Computed values

Calculations on gaseous Rh(SiH3)(CO)2 (name: dicarbonyl(silyl)rhodium) with CCSD(T)//ωB97X-D3(BJ) (remark: not checked against measurements) yield a vertical ionization energy of 8.23 eV, an adiabatic ionization energy of 7.97 eV, a vertical electron affinity of 1.25 eV, an adiabatic electron affinity of 1.57 eV and an anion vertical detachment energy of 1.76 eV.
With r2SCAN-D4//ωB97X-D3(BJ), we obtain for gaseous BBr3(SMe2) (name: tribromo(dimethyl sulfide)boron) (remark: not checked against measurements) a vertical ionization energy of 8.94 eV, an adiabatic electron affinity (the anion is in loosely held pieces) of 1.09 eV and an anion vertical detachment energy (the anion is in loosely held pieces) of 4.16 eV.
Calculations on gaseous SnCl3 (name: tin trichloride) with B2GP-PLYP-D3(BJ)//ωB97X-D3(BJ) (remark: not checked against measurements) yield a vertical ionization energy of 9.60 eV, an adiabatic ionization energy of 8.68 eV, a vertical electron affinity of 3.35 eV, an adiabatic electron affinity of 4.13 eV and an anion vertical detachment energy of 4.59 eV.
With CCSD(T)//ωB97X-D3(BJ), we obtain for gaseous As(SiH3)2 (name: bis(silyl)arsenic) (remark: not checked against measurements) a vertical ionization energy of 8.81 eV, an adiabatic ionization energy (the cation is rearranged) of 7.98 eV, a vertical electron affinity of 2.00 eV, an adiabatic electron affinity of 2.21 eV and an anion vertical detachment energy of 2.43 eV.
With CCSD(T)//ωB97X-D3(BJ), we obtain for gaseous AsOI2 (name: diiodooxoarsenic) (remark: not checked against measurements) a vertical ionization energy of 8.96 eV, an adiabatic ionization energy (the cation is rearranged) of 8.09 eV and an adiabatic electron affinity of 4.12 eV.
With ωB97M-V//ωB97X-D3(BJ), we obtain for gaseous Zn(OiPr)2 (name: diisopropoxozinc) (remark: not checked against measurements) a vertical ionization energy of 9.47 eV, an adiabatic ionization energy of 9.03 eV, an adiabatic electron affinity of 0.42 eV and an anion vertical detachment energy of 1.75 eV.
With B2GP-PLYP-D3(BJ)//ωB97X-D3(BJ), we obtain for gaseous SrI (name: strontium monoiodide) (remark: not checked against measurements; the neutral has a lower form) a vertical ionization energy of 5.58 eV, an adiabatic ionization energy of 5.61 eV and an adiabatic electron affinity of 1.23 eV.
With PBE0-D3(BJ)//ωB97X-D3(BJ), we obtain for gaseous MnH2 (name: manganese dihydride) (remark: not checked against measurements) a vertical ionization energy of 9.59 eV, an adiabatic ionization energy (the cation is rearranged) of 8.31 eV, a vertical electron affinity of 0.39 eV, an adiabatic electron affinity of 0.40 eV and an anion vertical detachment energy of 0.39 eV.
Calculations on gaseous In(dmp) (name: (3-dimethylaminopropyl)indium) with B2GP-PLYP-D3(BJ)//ωB97X-D3(BJ) (remark: not checked against measurements) yield a vertical ionization energy of 6.46 eV and an adiabatic ionization energy of 6.26 eV.
With ωB97M-V//ωB97X-D3(BJ), we obtain for gaseous SnCpMe3 (name: (cyclopentadienyl)trimethyltin) (remark: not checked against measurements) a vertical ionization energy of 7.94 eV, an adiabatic ionization energy of 7.44 eV, an adiabatic electron affinity (the anion is rearranged) of 0.03 eV and an anion vertical detachment energy (the anion is rearranged) of 1.97 eV.
With ωB97M-V//ωB97X-D3(BJ), we obtain for gaseous GaH2(SiMe3) (name: dihydrido(trimethylsilyl)gallium) (remark: not checked against measurements) a vertical ionization energy of 8.85 eV, an adiabatic ionization energy of 7.96 eV, a vertical electron affinity of 0.30 eV, an adiabatic electron affinity of 0.52 eV and an anion vertical detachment energy of 1.00 eV.
Calculations on gaseous Rh(CO)(CNMe) (name: carbonyl(methyl isocyanide)rhodium) with CCSD(T)//ωB97X-D3(BJ) (remark: not checked against measurements) yield a vertical ionization energy of 6.93 eV, a vertical electron affinity of 0.84 eV and an anion vertical detachment energy of 2.42 eV.
Calculations on gaseous SiClBrI2 (name: bromochlorodiiodosilane) with PBE0-D3(BJ)//ωB97X-D3(BJ) yield a vertical ionization energy of 9.38 eV.
Calculations on gaseous TaMeCl3 (name: trichloro(methyl)tantalum) with PBE0-D3(BJ)//ωB97X-D3(BJ) (remark: not checked against measurements) yield a vertical ionization energy of 7.27 eV, an adiabatic ionization energy of 6.77 eV and a vertical electron affinity of 1.14 eV.
Calculations on gaseous InMe2(SMe) (name: (methanethiolato)dimethylindium) with B2GP-PLYP-D3(BJ)//ωB97X-D3(BJ) (remark: not checked against measurements) yield a vertical ionization energy of 8.50 eV, an adiabatic ionization energy of 7.97 eV, an adiabatic electron affinity of 0.52 eV and an anion vertical detachment energy of 1.34 eV.
With PBE0-D3(BJ)//ωB97X-D3(BJ), we obtain for gaseous AsHEt (name: ethylhydridoarsenic) (remark: not checked against measurements) a vertical ionization energy of 8.51 eV, a vertical electron affinity of 0.81 eV, an adiabatic electron affinity of 0.93 eV and an anion vertical detachment energy of 0.92 eV.
Calculations on gaseous Al(NEtMe)2 (name: bis(ethylmethylamido)aluminium) with ωB97M-V//ωB97X-D3(BJ) (remark: not checked against measurements) yield a vertical ionization energy of 6.99 eV, an adiabatic ionization energy of 5.49 eV, a vertical electron affinity of 0.82 eV, an adiabatic electron affinity of 1.31 eV and an anion vertical detachment energy of 1.62 eV.
Calculations on gaseous MgCl(SH) (name: chloro(sulfanyl)magnesium) with CCSD(T)//ωB97X-D3(BJ) (remark: not checked against measurements) yield a vertical ionization energy of 9.91 eV, an adiabatic ionization energy of 9.64 eV, a vertical electron affinity of 0.41 eV, an adiabatic electron affinity of 0.98 eV and an anion vertical detachment energy of 1.74 eV.
Calculations on gaseous Ga(GeH3)Cl2 (name: dichloro(germyl)gallium) with r2SCAN-D4//ωB97X-D3(BJ) (remark: not checked against measurements) yield a vertical ionization energy of 10.08 eV, an adiabatic ionization energy of 9.45 eV, a vertical electron affinity of 0.50 eV, an adiabatic electron affinity of 1.64 eV and an anion vertical detachment energy of 2.65 eV.
Calculations on gaseous MoClBr (name: bromochloromolybdenum) with ωB97M-V//ωB97X-D3(BJ) (remark: not checked against measurements) yield a vertical ionization energy of 8.80 eV, an adiabatic ionization energy of 8.61 eV, a vertical electron affinity of 1.80 eV, an adiabatic electron affinity of 2.47 eV and an anion vertical detachment energy of 2.79 eV.
Calculations on gaseous RuCl(CO) (name: carbonylchlororuthenium) with ωB97M-V//ωB97X-D3(BJ) (remark: not checked against measurements; a ground state's spin is unsure) yield a vertical ionization energy of 9.38 eV, an adiabatic ionization energy of 8.45 eV, a vertical electron affinity of 2.25 eV and an adiabatic electron affinity of 2.43 eV.
Calculations on gaseous nPrNH2 (name: propylamine) with PBE0-D3(BJ)//ωB97X-D3(BJ) yield a vertical ionization energy of 9.15 eV and an adiabatic ionization energy of 8.46 eV.
With ωB97M-V//ωB97X-D3(BJ), we obtain for gaseous GaMe3(NMe3) (name: trimethyl(trimethylamine)gallium) (remark: not checked against measurements) a vertical ionization energy of 8.73 eV and an adiabatic ionization energy of 7.67 eV.
Calculations on gaseous TeH(NEtMe) (name: (ethylmethylamido)hydridotellurium) with ωB97M-V//ωB97X-D3(BJ) (remark: not checked against measurements) yield a vertical ionization energy of 8.27 eV, an adiabatic electron affinity (the anion is in loosely held pieces) of 0.70 eV and an anion vertical detachment energy (the anion is in loosely held pieces) of 2.30 eV.